{"formula": "Sr₂HfRuO₆", "sg": "C2/m, monoclinic", "case": "+0.5% biaxial strain in the (100) plane", "xc": "DFT (PBE)", "mean density of states in a window of roughly ±0.2 eV centred on E_F [states/eV per atom]": 0.265, "spin polarization ratio near the Fermi energy [%]": -98.63, "maximum site-projected spin moment [μ_B]": 1.453}